DFT results

At the r2SCAN level, the (10-10) surface of Sn2AuCo3 [P-3m1, #164] (14.9 Å film) shows a surface energy per unit area of 1.0 J/m².
At the r2SCAN+D3(BJ) level, Ti2Pd3Te8Se2 [P3m1] shows a lattice parameter a of 3.897 angstrom and a c-axis length of 28.57 angstrom.
According to EAM (force field), the (10-10) surface of CuPd2Pt3 [P-3m1, #164] (7.1 Å film) has a surface energy per unit area of 2.3 J/m².
At the EV93 level, SnCu2Sr [P6_3/mmc, #194] shows an average DOS within approximately ±0.2 eV of the Fermi level of 0.360 states/eV per atom.
According to r2SCAN+D4, the (100) surface of Na4OI2 [I4/mmm] (4.6 Å film) has an ionization potential (IP) of 4.5 eV.
At the PBEsol level, a Ni-for-Cu substitution (next to 6 Cu and 6 Ti) in Al2CuTi [R-3m, #166] (1 in 8) (remark: doubtful: the average over energy may be far from the value at the Fermi level itself, and can even change the other way) shows an average DOS within approximately ±0.4 eV of the Fermi level of 0.727 states/eV per atom.
At the PET-OMat-S (machine-learned potential) level, a neutral Mn vacancy defect (6-fold site) in Al2Mn3B2 [Cmmm, #65] (35-atom cell, from the pure elements) shows an energy of formation of 1.4 eV.
At the PBEsol level, an Er-for-Dy substitution in CdNi4Dy [F-43m, #216] (1 in 4) (remark: not the ground state) shows a lattice parameter a of 6.904 angstrom, an avg. dopant–NN distance (16 neighbors) of 2.896 angstrom and a ΔV/V (per-atom volumes) of -0.093 %.
According to r2SCAN, a Sn-for-Nb substitution (5-fold site) in Nb4BaO6 [P4/mmm, #123] (1 in 16) has an energy of substitution of 3.5 eV.
According to HSE03, the (110) surface of AlCoIrTi [P4mm, #99] (8.5 Å film) has a work function Φ of 4.8 eV.
At the mBEEF level, the (11-20) surface of TlYSeTe [P-6m2, #187] (10.5 Å film) shows an electron affinity (EA) of 2.8 eV.
At the r2SCAN level, Al3Nb2Hf4C3 [C2/c, #15] shows a lattice parameter a of 9.629 angstrom, a unit-cell parameter b of 5.562 angstrom and a c-axis length of 14.50 angstrom.
At the PBEsol level, MnZnSnCuSe4 [C2, #5] shows a lattice parameter a of 8.151 angstrom, a unit-cell parameter b of 11.56 angstrom, a c-axis length of 5.768 angstrom, a density of 5.338 g/cc, an average nearest-neighbor distance of 2.447 angstrom and an average distance d_avg from Cu to the 4 nearest atoms of 2.388 angstrom.
At the HSE06 level, the (110) surface of ZnZrSc4 [P4/mmm, #123] (6.8 Å film) shows a work function Φ of 3.2 eV.
At the SevenNet-0 (machine-learned potential) level, the (100) surface of Sc5NO5 [C2/m, #12] (9.4 Å film) shows a surface energy per unit area of 1.7 J/m².
According to r2SCAN, neutral antisite Pt on the Ti sublattice (13-fold site) in PtTi6Ge2 [P-62m, #189] (27-atom cell) has a mean radial shift ⟨Δr⟩ of the defect's first neighbours (negative if inward) of -0.017 angstrom and a maximum change in position of a host atom of 0.146 angstrom.
At the WC level, the (100) surface of PdZr2Se6 [C2/m, #12] (9.9 Å film) shows an ionization potential (IP) of 5.1 eV.
According to PBEsol, the (010) surface of K5H3F2 [C2/m] (5.8 Å film) has an ionization potential (IP) of 3.5 eV.
According to r2SCAN, a two-dimensional structure of TiHfS2Se2 [C2/m, #12] (4 layers) has a calculated bandgap energy of 0.2 eV.
According to r2SCAN+rVV10, a Zn-for-Cr substitution in Cr3InMg2S8 [R-3m, #166] (1 in 6) (remark: not the ground state) has a total spin magnetic moment of the cell of 14 μ_B and a largest local magnetic moment (spin contribution) of 2.908 μ_B.
At the LDA level, a Ta-for-Ti substitution in Ir3TiCa2 [P6_3/mmc, #194] (1 in 6) shows an average DOS within approximately ±0.4 eV of the Fermi level of 0.662 states/eV per atom.
When undoped HfS3 (ZrSe3 type, P21/m) is measured, the optical gap is 1.95 eV (diffuse reflectance spectroscopy). At the rVV10 level, a Sn-for-S substitution (site 3 of 3) in hafnium trisulfide (HfS3) [P2_1/m, #11] (1 in 24) shows a calculated max. energy gap near EF of 0.535 eV and a calculated energy gap between occupied and unoccupied states of 0.535 eV.
At the HSE12 level, neutral O at an interstitial site in FeMg2BaH8 [P-3m1, #164] (36-atom cell) shows a calculated max. energy gap near EF of 4.382 eV and a calculated energy gap between occupied and unoccupied states of 4.382 eV.
According to GAM, a Nb-for-Cd substitution in wurtzite cadmium selenide (12.5% Nb) (remark: doubtful: the moment doesn't fit the electron count, so bands are partly filled on this k-mesh) has a total spin magnetic moment of the cell of 2.594 μ_B and a largest local magnetic moment (spin contribution) of 1.696 μ_B.